DFT results

Compound; Space group; System; Functional; Remark; Result
AgBSe2; -; neutral Ag-on-Se antisite (3-fold site) in a sheet, 32-atom cell; DFT (PBEsol); doubtful; valence band maximum below the vacuum level 4.36 eV
Ga₅AlAs₅Sb; Pm; neutral fluorine at an interstitial site (Fᵢ), 24-atom cell; DFT (r2SCAN); -; maximum change in position of a host atom 0.462 Å